According to r2SCAN ΔSCF on r2SCAN+rVV10 geometries, an F atom (bonded to Hf of the surface) of intact adsorbed ClF3 on amorphous HfO2 surface at a coverage of 6.7 F atoms per nm² (at a coverage of 0.84/nm²) (remark: its lab check passed, but had no case like this; one small patch, and a learned potential made the glass; the surface is metastable, as it has a lower form; partly dissociated, with a bond stretched by over 18%; at best metastable, as a reacted form is lower) has a F 1s binding energy (referenced to the vacuum level of the adsorbate-free surface, calibrated to one measured line) of 689.62 eV.